{"formula": "a-In–Ga–Zn–O with cation ratio In:Ga:Zn = 5:1:6", "case": "O atom (bonded to 2 In and 2 Zn; 3.22 Å from the defect) at an O vacancy with one H 2.6 Å away (charge -1; as H on metal; the missing O was bonded to 2 In and 2 Zn; the metals nearest to the vacant site are In at 1.6 Å, In at 1.9 Å, Zn at 2.6 Å, Zn at 2.7 Å and Zn at 2.9 Å)", "xc": "HSE06 on r²SCAN geometries", "remark": "such values missed their lab check; a learned potential made the glass; it may ionize in a larger cell; metals trap two of the electrons, and in HSE06 such forms are almost never as stable as charge +1", "¹⁷O NMR quadrupolar coupling parameter C_Q [MHz]": 2.13}
{"formula": "RuAl", "sg": "Pm3̄m, cubic", "case": "pair of substitutional copper atoms on the Ru sublattice, CsCl-type, 108-site supercell, r = 5.19 Å (lattice-site spacing 5.17 Å), sharing 1 host neighbour(s)", "xc": "r2SCAN", "remark": "not checked against measurements", "E_bind (> 0 attractive, < 0 repulsive) [eV]": -0.019}
{"formula": "amorphous indium gallium oxide with an atomic In:Ga ratio of 3:1", "case": "In atom (with a share of the trapped electrons; neighbours O at 2.19, 2.24, 2.27, 2.58 and 2.64 Å; nearest metal In at 3.08 Å; 1.48 Å from the defect) at an O vacancy (charge 0; the missing O was bonded to 3 In and 1 Ga; nearest metals In at 1.5 Å, In at 2.4 Å, Ga at 2.5 Å, In at 2.6 Å and In at 2.8 Å)", "xc": "r2SCAN", "remark": "not checked against measurements; a learned potential made the glass; it may ionize in a larger cell; includes a lasting rearrangement of the glass; with the core hole its sign may differ", "initial-state In 1s core-level shift (CLS) from the mean In binding energy in the defect-free film [eV]": 0.41, "initial-state contribution to the In 1s binding energy shift, referenced to the same atom with no defect present [eV]": 0.54}
{"formula": "the transition state of the gas-phase protolysis Sn(CH3)2I2 + HI → Sn(CH3)I3 + CH4", "case": "singlet path", "xc": "ωB97X-D3(BJ)", "d(Sn–C) of the breaking bond [Å]": 2.29, "Sn-C Mayer bond order (breaking bond)": 0.70, "d(H–I) of the breaking bond [Å]": 1.95, "H-I Mayer bond order (breaking bond)": 0.49, "r_Sn–I (forming bond) [Å]": 3.23, "MBO(Sn···I) for the bond being formed": 0.35}
{"formula": "C-type Y₂O₃", "case": "Hf dopant on an Y site next to a Hf dopant on an Y site (Hf_Y–Hf_Y), charge -1, spin 1/2, on the Y site with 6 O at a mean 2.28 Å and the Y site with 6 O at a mean 2.28 Å, about C1 symmetry, nucleus: O with 4 Y at 2.23 to 2.34 Å, 2.27 Å from the atom with the most spin", "xc": "HSE06", "p-orbital spin population in the atom's PAW sphere [electrons]": 0.011}
{"formula": "CuAl₂", "sg": "I4/mcm, tetragonal", "case": "self-supporting film (orientation (101), thickness 1.12 nm), 18-atomic-layer slab, Al-terminated on both sides, unrelaxed spacing of 0.34 Å to the subsurface Cu layer, ordered H adlayer of 4.3 atoms/nm² on the top surface", "xc": "PBEsol on rescaled r²SCAN geometries", "remark": "not checked against measurements; for the clean film: partly reconstructed from the ideal cut", "adsorption energy per H atom relative to ½ H₂ (negative = bound, no ZPE) [eV]": -0.39}
{"formula": "reaction Ni(CH2CHCH2)(Cp)* → Ni(CH2CCH2)(Cp)* + H* on Ni-terminated δ-Ni2Si(100) (axes b < a < c) precovered with 22.9 Ni per nm²", "case": "1.05 nm² surface supercell", "xc": "rev-vdW-DF2", "remark": "this method missed its lab check on clean surfaces' barriers; an adsorbate's ring lies on the surface, and has nearly left its metal; an adsorbed state may be short-lived; the program warned about an electronic state", "activation energy from the adsorbed reactant [eV]": 1.05}
{"formula": "amorphous In-Ga-Zn oxide (In:Ga:Zn = 2:3:1)", "case": "Ga atom (bonded to 4 O at 1.81 to 1.87 Å) (the 2nd highest in coupling of 3 such), defect-free, quenched sample 7", "xc": "r²SCAN with semicore states", "remark": "such values missed their lab check; a learned potential made the glass", "gallium-71 quadrupolar coupling C_Q [MHz]": -6.8}